Formula & System & Theory & Remark & log10 of the equilibrium site occupancy (fraction of sites) by the intact molecule at 250 °C, neglecting reactions \\
\hline
bare W(110) & bis(ethylcyclopentadienyl)ruthenium adsorbed on a full inhibitor layer of ethanol (bound by EtOH → C2H5O* + ½ H2; 6.7 per nm²), less one molecule per cell,, 1.48 nm² cell, gas at 10 Pa & transition-state theory on r2SCAN+rVV10 & not checked against measurements; the reference layer relaxed to a lower form; with estimated vibrations & -9.3 \\
OH-terminated amorphous SiO$_{2}$ (4.1 OH nm⁻²) & tricarbonyl(cycloheptatriene)molybdenum adsorbed on a full inhibitor layer of acetic acid (bound by AcOH + OH* → C2H3O2* + H2O; 3.4 per nm²), less one molecule per cell,, cell footprint 1.45 nm², gas pressure set to 10 Pa & transition-state theory on rev-vdW-DF2//r2SCAN+rVV10 & not checked against measurements; one patch of a glass that a learned potential made; the slab has a lower form; with estimated vibrations & -8.2 \\